Calculations on an isolated Mo adatom on Ag(111) under 1.5% biaxial tensile strain with r2SCAN+rVV10 yield a closest Ag separation at the diffusion saddle point (lowest-barrier hop) of 2.76 Å, an adatom height at the transition state of the easiest hop, relative to the clean surface's outermost atom of 2.19 Å, a Bader charge at the transition state of the lowest-barrier hop of 0.36 e and a size of the adatom's Hirshfeld spin moment at the activated state of the easiest hop of 4.66 μ_B.